Computed values

pristine Cu(111), band of the C-H stretch of CH bonded to two C and Cu (one mode per cell) at the reacting site after the step aniline → NHPh* + H* (aniline dissociates at a bond to H), 0.9 nm² cell by rev-vdW-DF2 (remark: such values missed their lab check in r2SCAN+rVV10; the product may have lower forms) => harmonic frequency 3023 cm-1
pristine W(110), reaction AlMe2(OiPr) → AlMe(OiPr)* + Me* (AlMe2(OiPr) = isopropoxodimethylaluminium) at a full inhibitor layer of acetic acid (bound by AcOH → C2H3O2* + ½ H2; 7.4 per nm²), 1.48 nm² cell by optB88-vdW//r²SCAN+rVV10 (remark: not checked against measurements; from a constrained structure, not a true saddle; the inhibitors move aside, over an unknown barrier) => apparent activation energy relative to the separated reactants 5.68 eV, transition-state energy relative to the adsorbed state 7.17 eV, ΔE_TS = E_TS(with inhibitor) − E_TS(without inhibitor), best site on each surface 8.21 eV
dangling bond of N3≡Ga• type near the GaN(1-100)/SiO2 interface, 0.7 Å into the GaN from interface 1, total charge 0, reaction: Ga• + H2 → Ga-H + H by LC-ωPBE (remark: one path at one site in one model; not checked against measurements) => relative energy of the initial state (zero: separated neutral dangling bond and H2 gas molecule) 0.46 eV, reaction energy for infinitely separated reactants and products 1.03 eV
an intermediate of the gas-phase ligand exchange Ti(N(CH3)2)4 + BH3 → TiH(N(CH3)2)3 + BH2N(CH3)2, singlet, with both the old and the new bonds by ωB97X-D3(BJ) => ΔS with respect to the free reactants at 298 K and 1 bar -180.7 J/(mol K), d(Ti–B) of the additional bond between the reactants 2.31 Å, Mayer bond order (MBO) of the additional Ti–B bond linking the reactants 0.28, d(Ti–H) of the additional bond between the reactants 2.20 Å, Mayer bond order (MBO) of the additional Ti–H bond linking the reactants 0.12, Hirshfeld charge of the first reactant fragment 0.23 e
an isolated pair of neutral K and Sr atoms, lowest electronic state found by scalar-relativistic r²SCAN => energy of the next electron configuration found above the lowest at 0.9 Å separation 0.02 eV, energy of the next electron configuration found above the lowest at 1 Å separation 0.36 eV, energy of the next electron configuration found above the lowest at 1.1 Å separation 0.02 eV, energy of the next electron configuration found above the lowest at 1.2 Å separation 0.11 eV, energy of the next electron configuration found above the lowest at 1.3 Å separation 0.44 eV, energy of the next electron configuration found above the lowest at 1.4 Å separation 0.22 eV
aluminum nitride, Se dopant on a N site (SeN), charge -1, no free-carrier scattering, 1e20 defects/cm³, averaged over directions by HSE06 (partly with r²SCAN force constants) + T-matrix and Boltzmann transport (remark: the same calculation in r2SCAN missed its lab check on dopants that give free carriers) => κ_lat at 300 K with the defects modeled as pure mass disorder 160 W/(m K)
GaAl7N8 (Cm, No. 8), P dopant on a Ga site (PGa), an ordered alloy by hybrid DFT (HSE06) => r_min(P–N), charge state q = +2 1.69 Å, P off-site displacement, q = +2 0.00 Å, r_min(P–N), charge state q = 0 1.77 Å, P off-site displacement, q = 0 0.10 Å
CC(CF3)O/Ir(211) adsorption system by rev-vdW-DF2 => nearest surface Ir distance from adsorbate C 2.03 Å, nearest surface Ir distance from adsorbate O 2.00 Å, longest carbon-carbon bond length in the adsorbate 1.53 Å, C–O bond length in the adsorbate 1.37 Å, C–F bond length in the adsorbate 1.35 Å
Al2O3 film on the In-terminated InP(001) substrate, O atom (bonded to 2 Al at 1.72 to 1.81 Å with an angle of 137°; 2.7 Å into the amorphous Al2O3 from the interface) in a stack by r²SCAN ΔSCF on HSE06 geometries (remark: atoms' shifts narrowly missed their lab check; one small model of the interface) => O 1s BE shift (reference: mean peak position inside the amorphous Al2O3 film) -1.44 eV
gaseous Si(nPr)Cl2⁺, singlet, cation of: dichloro(propyl)silicon by ωB97X-D3(BJ) => r(Si-C) (center to ligand) 1.830 Å, r(Si-Cl) (center to ligand) 1.963 Å, min ∠C-Si-Cl 121 deg, maximum C-Si-Cl angle 123 deg, ∠Cl–Si–Cl 116 deg
Ge (Fd-3m), C on Ge's site at the 90° Shockley partial, Burgers vector 1/6⟨112⟩, line along ⟨110⟩, glide plane (111), core structure: glide set, with the double-period reconstruction, one defect per 16.1 Å of line by dielectric-dependent r²SCAN hybrid on r²SCAN geometries (remark: the same calculation in r2SCAN missed its lab check in Si; an electronic state is unsure) => segregation energy to the dislocation for charge state 0, sign chosen so that positive means attraction 0.81 eV
zinc-blende GaP (F-43m), N on P's site by hybrid DFT (HSE06) => r_min(N–Ga), charge state q = 0 2.08 Å, N off-site displacement, q = 0 0.00 Å, r_min(N–Ga), charge state q = -1 2.04 Å, N off-site displacement, q = -1 0.02 Å
gas-phase ion-pair dissociation e⁻ + SiFCl3 → SiCl3⁺ + F⁻ + e⁻ by ωB97M-V//ωB97X-D3(BJ) (remark: not checked against measurements) => thermodynamic threshold energy at 0 K 11.05 eV
bare NiO(100), etch step *Ni + *OH + HCl(g) → *Ni-Cl + H2O(g) (HCl turning OH into H2O; once the site has reacted with 1 HCl), 1.38 nm² cell by transition-state theory on ωB97M-V//r²SCAN+rVV10 (remark: not checked against measurements; a barrierless path may exist; no Hubbard U) => log10 of the reaction rate per free site (s⁻¹) from the gas at 1 Torr and 25 °C -2.7, log10 of the reaction rate per free site (s⁻¹) from the gas at 1 Torr and 250 °C -0.3, log10 of the reaction rate per free site (s⁻¹) from the gas at 1 Torr and 600 °C 1.1, log10 of the rate constant (s⁻¹) from the adsorbed state at 25 °C -1.6, log10 of the rate constant (s⁻¹) from the adsorbed state at 250 °C 4.6, log10 of the rate constant (s⁻¹) from the adsorbed state at 600 °C 7.9
hydrogenated amorphous silicon, with 10% H (modelled as H12Si108), one CO2 molecule, at one cell's lowest site, centred 2.36 Å from the nearest atom of the undisturbed glass, closest contact O to H 2.32 Å, at rest by r²SCAN+rVV10 (remark: a learned potential made the glass; for the intact gas, which may also react with the glass) => net Bader charge on the molecule -0.08 e, greatest distance between bonded atoms of the molecule 1.171 Å, maximum displacement magnitude among the glass matrix atoms 0.24 Å, glass deformation energy E_def 0.06 eV
dissociation of adsorbed HCOOH to adsorbed HCO and OH on the Ru(0001) surface with CO preadsorbed at a coverage of 9.8 nm⁻², 1.02 nm² cell by RPBE//rev-vdW-DF2 (remark: the barrier may be too high, as the path starts above the reactants' lowest state) => forward barrier E_a,fwd, referenced to the adsorbed reactant 1.59 eV, reverse barrier height, E_b,rev, from products at infinite separation on the surface 1.04 eV, change in transition-state energy from the clean surface, with both energies relative to the gas 1.12 eV
gaseous MoF2(OH)⁺, triplet, cation of: difluoro(hydroxo)molybdenum by ωB97X-D3(BJ) => Mo Hirshfeld charge 1.23 e, least positive Hirshfeld partial charge among the fluorine atoms -0.15 e, most positive Hirshfeld charge on a single F atom -0.14 e, OH group charge (Hirshfeld) 0.07 e, Hirshfeld ρ_s(Mo) 1.84, lowest Hirshfeld atomic spin density among the F atoms 0.07
boron nitride (F-43m, No. 216), P dopant on a B site (PB), charge +1, 1 unpaired electron, no free-carrier scattering, 1e20 defects/cm³ by PBEsol (partly with r²SCAN force constants) + T-matrix and Boltzmann transport (remark: the same calculation in r2SCAN missed its lab check on dopants that give free carriers; leaves out scattering by the defect's spin or reorientation) => κ_lat at 300 K with the defects modeled as pure mass disorder 517 W/(m K)
Si(100)-(2×1) surface made up of H–Si–Si–NH2 dimers with all NH2 groups on one side of the row, band of the bend of NH bonded to two Si (mixed with the wag of NH2 bonded to Si; the lower in wavenumber of 2 such; one mode per cell) at the reacting site after the step N-H* + SiMe3(NMe2) → N-SiMe3* + HNMe2, 1.2 nm² cell by rev-vdW-DF2 (remark: the product may have lower forms) => harmonic frequency 544 cm-1
amorphous Al2O3 surface with an F coverage of 7.2 nm⁻², reaction Al* + 3 F* + 2 pyridine(g) → Al vacancy + AlF3(py)2(g) (py = pyridine) at a top Al atom (originally bonded to 2 O and 2 F), 1.11 nm² cell by ωB97M-V//r²SCAN+rVV10 (remark: not checked against measurements; one patch of a glass that a learned potential made; the surface is metastable, as it has a lower form) => overall reaction energy, normalised to the number of atoms removed 0.38 eV
amorphous 10:1:1 indium-gallium-zinc oxide, defect-free, quenched sample 1 by r²SCAN ΔSCF (remark: such values missed their lab check; a learned potential made the glass) => Δ[E_B(O 1s) − E_B(In 3d)] (mean binding energies, relative to crystalline In2O3) -0.03 eV, avg. O 1s − Ga 2p BE separation shift (sample minus β-Ga2O3 crystal) -0.48 eV, Δ[E_B(O 1s) − E_B(Zn 2p)] (mean binding energies, relative to crystalline ZnO) -0.57 eV
InGaZnO4 (R3m) with Nb on 25% of the Ga sites (3.1×10²¹ cm⁻³), crystal with Ga and Zn in separate layers, periodic array of neutral dopants, at the undoped r2SCAN lattice, site symmetry m, no spin-orbit coupling by DFT (r2SCAN) (remark: not checked against measurements; another form is close in energy, and other methods may prefer it; the band is ill-defined, so it's taken as rigid; dopant states pin the Fermi level, so the carrier count is an estimate) => penetration of the Fermi level into the conduction band 1.784 eV
bare TiN(100), bis(ethylbenzene)molybdenum adsorbed on a full inhibitor layer of 3-hexyne (bound by hexyne → C6H9* + ½ H2; 2.8 per nm²), less one molecule per cell,, 1.78 nm² cell by transition-state theory on r²SCAN+rVV10 (remark: not checked against measurements; a structure isn't fully relaxed; with estimated vibrations) => Arrhenius E_des for intact molecular desorption at 250 °C 0.94 eV, log10 of the frequency factor for molecular desorption in s⁻¹ at 250 °C 18.4, log10 of the first-order rate constant for molecular desorption in s⁻¹ at 150 °C 7.3, log10 of the first-order rate constant for molecular desorption in s⁻¹ at 250 °C 9.4, log10 of the first-order rate constant for molecular desorption in s⁻¹ at 350 °C 10.9
gas-phase reaction Pt(CO)3(PF3) → Pt(CO)2(PF3) + CO by ωB97M-V//PBE0-D3(BJ) in PySCF (remark: not checked against measurements) => bond dissociation enthalpy at 298 K 50.9 kJ/mol
pristine Mo(110), reaction Ru(EtCp)2 → C14H17Ru* + H* (by C-H scission; Ru(EtCp)2 = bis(ethylcyclopentadienyl)ruthenium) at a full inhibitor layer of bis(dimethylamino)dimethylsilane (bound by SiMe2(NMe2)2 → SiC6H17N2* + ½ H2; 2.0 per nm²), 1.54 nm² cell, gas at 10 Pa by transition-state theory on optB88-vdW//r²SCAN+rVV10 (remark: not checked against measurements; an unconfirmed saddle; assumes that the H is carried off; the inhibitors move aside, over an unknown barrier; with estimated vibrations) => log₁₀ of the net reaction rate per surface site (s⁻¹) at 150 °C, side reactions ignored -1.1, log₁₀ of the net reaction rate per surface site (s⁻¹) at 250 °C, side reactions ignored -1.2, log₁₀ of the net reaction rate per surface site (s⁻¹) at 350 °C, side reactions ignored -1.2
substrate-free TiO2 film (tetragonal rutile, P42/mnm) with (001) orientation and 10 layers of cations, bare by r²SCAN+rVV10 (remark: not checked against measurements) => cation interlayer distance d_1,2, counted from the surface and averaged over the two sides of the slab 0.815 Å, cation interlayer distance d_2,3, counted from the surface and averaged over the two sides of the slab 2.057 Å, cation interlayer distance d_3,4, counted from the surface and averaged over the two sides of the slab 1.055 Å, cation interlayer distance d_4,5, counted from the surface and averaged over the two sides of the slab 1.881 Å, cation interlayer distance d_5,6, counted from the surface and averaged over the two sides of the slab 1.116 Å
adsorbed Al(CH3)ClI on Al-terminated Al3Ta(110) by optB88-vdW//rev-vdW-DF2 (remark: the same calculation in rev-vdW-DF2 missed its lab check on binding energies) => harmonic Gibbs free energy of adsorption at 10 Pa and 200 °C -0.71 eV, harmonic Gibbs free energy of adsorption at 10 Pa and 300 °C -0.43 eV, harmonic Gibbs free energy of adsorption at 10 Pa and 400 °C -0.16 eV
Si–O bond scission by the OH⁻ ion in water for the SiH(OH)2–OSiH3 cluster model of hydrogen silsesquioxane (HSQ), 3 further explicit waters, etchant at 1 mol/L, associative path by PBE0-D3(BJ)/SMD//B3LYP-D4 (remark: this method missed its lab check) => free energy of activation ΔG_act (25 °C, max. rise from reactants or any prior minimum) 56.2 kJ/mol, log10 k (Eyring, per bond, k in s⁻¹, 25 °C, 1 M etchant) 3.0
amorphous 2:1:1 indium-gallium-zinc oxide, O atom (bonded to 1 In, 1 Ga and 1 Zn at 1.79 to 2.15 Å), defect-free, quenched sample 5 by LAK on r²SCAN geometries (remark: such values missed their lab check; a learned potential made the glass) => ¹⁷O quadrupolar coupling constant C_Q 4.05 MHz
pseudomorphic Co film on Rh(100) by r²SCAN+rVV10 (remark: this method missed its lab check on wetting) => energy released per atom on forming the first monolayer from free gas-phase atoms (positive if exothermic) 4.98 eV, ΔE_bury per atom (first ML beneath one substrate layer) -0.02 eV
sodium (P63/mmc, No. 194), r2SCAN structure by hybrid DFT (HSE06) => product of bulk resistivity and electron mean free path for current along a, with constant mean free path 14.3 ×10⁻¹⁶ Ω m², c-axis ρ₀λ figure of merit in the constant-mean-free-path approximation 14.3 ×10⁻¹⁶ Ω m², ρ·λ (constant-MFP model, with ρ taken as 3/Tr σ) 14.3 ×10⁻¹⁶ Ω m²
HZO (P-1, No. 2), B dopant on an O site (BO), an ordered alloy, on the 2i site with 1 Hf + 2 Zr + 1 O neighbours at a mean 2.20 Å by DD-RSH-CAM (remark: a further charge may be stable) => highest stable charge q 5 e, lowest value of q among the stable charge states -3 e